Computed values

| compound | space group | case | measured | functional | remark | surface energy per unit area [J/m^2] |
|---|---|---|---|---|---|---|
| rocksalt MgO | - | (110) surface, thickness t = 10.4 Å | MgO (Fm-3m): mean surface energy = 1 J/m² (298 K, in vacuum or inert gas) | PBE | - | 2.14 |
| CaGe2 | P63mc | (11-20) surface, thickness t = 6.0 Å | - | PET-MAD-S 1.6 (machine-learned potential) | - | 0.89 |
| HfTa2NbC4 | C2/m | (010) surface, thickness t = 6.3 Å | - | r2SCAN | - | 3.51 |
| Hf3Ge2 | P4/mbm | (100) surface, 7.1 Å film | - | PET-OMat-S (machine-learned potential) | - | 2.07 |
| MoTi | Pm-3m | (110) surface, thickness t = 8.8 Å | - | PBEsol | - | 2.26 |
| Ge3C | P3m1 | (11-20) surface, thickness t = 5.4 Å | - | PBEsol | - | 0.61 |
| Al5N2P2As | R3m | (11-20) surface, thickness t = 7.1 Å | - | r2SCAN | doubtful: it includes the strain energy of another functional's geometry | 0.41 |
| BaCaZr2O6 | Imm2 | (100) surface, 8.8 Å film | - | AM05 | doubtful: it includes the strain energy of another functional's geometry | 1.16 |
| 2H-LiNbS2 | P63/mmc | (10-10) surface, thickness t = 8.7 Å | - | PBE | doubtful: it includes the strain energy of another functional's geometry | 1.45 |
| LaY | R3m | (11-20) surface, 3.7 Å film | - | PBE | - | 0.98 |
| AlCu | P4/mmm | (110) surface, thickness t = 7.9 Å | - | PET-OMat-S (machine-learned potential) | - | 1.17 |
| half-Heusler TiPtGe | F-43m | (110) surface, thickness t = 12.5 Å | - | rSCAN | doubtful: it includes the strain energy of another functional's geometry | 2.10 |
| orthorhombic TiNiSi | Pnma | (100) surface, 9.1 Å film | - | PET-OMat-S (machine-learned potential) | - | 2.50 |
| La2WO6 | R-3 | (11-20) surface, thickness t = 6.4 Å | - | MACE-MPA-0 (machine-learned potential) | - | 0.78 |
| ordered Sn0.5Ge0.5O2 | I41md | (110) surface, thickness t = 9.4 Å | - | PBEsol+D3 | doubtful: it includes the strain energy of another functional's geometry | 1.30 |
| FeCo3B2 | Fmm2 | (110) surface, thickness t = 3.6 Å | - | PET-OMat-S (machine-learned potential) | - | 2.53 |
| In2GaAs2Sb | P3m1 | (11-20) surface, thickness t = 6.5 Å | - | PBEsol | - | 0.50 |
| MoSi2-type Ti2Pd | I4/mmm | (110) surface, 6.6 Å film | - | PBE | - | 1.96 |
| AgCuAl2 | P4mm | (110) surface, thickness t = 5.9 Å | - | EAM (force field) | - | 1.13 |
| rock-salt LuS | Fm-3m | (110) surface, 7.5 Å film | - | PET-OMAD-S (machine-learned potential) | - | 0.75 |
| ordered Ga0.2Al0.8Sb | Imm2 | (010) surface, thickness t = 10.9 Å | - | r2SCAN | - | 0.65 |
| r-TiAl2 | - | (001) surface, thickness t = 17.9 Å | - | EAM (force field) | - | 1.09 |
| GeSiO4 | P-421m | (100) surface, 6.5 Å film | - | PBE | - | 0.85 |
| Ga2Al2PN3 | Fmm2 | (110) surface, thickness t = 4.8 Å | - | SevenNet-l3i5 (machine-learned potential) | - | 1.33 |
| HfTa4C5 | C2/m | (100) surface, thickness t = 13.7 Å | - | PET-OMAD-S (machine-learned potential) | - | 3.88 |
| Hf2Ti2CN | Cmmm | (010) surface, thickness t = 11.4 Å | - | SevenNet-l3i5 (machine-learned potential) | - | 1.62 |
| Bh-ordered CoPt | - | (11-20) surface, thickness t = 5.4 Å | - | MEAM (force field) | - | 2.33 |
| quartz-type GeO2 | - | (0001) surface, thickness t = 5.6 Å | - | SevenNet-l3i5 (machine-learned potential) | - | 1.55 |
| PtAu | R-3m | (10-10) surface, 5.8 Å film | - | MACE-MPA-0 (machine-learned potential) | - | 1.25 |
| TiCo | Pm-3m | (110) surface, thickness t = 6.2 Å | - | PET-OMat-S (machine-learned potential) | - | 1.76 |
| BeGePAs | R3m | (11-20) surface, thickness t = 9.4 Å | - | PBEsol | - | 0.90 |
| TiTaSi4 | F222 | (110) surface, thickness t = 8.3 Å | - | PET-OMAD-S (machine-learned potential) | - | 2.62 |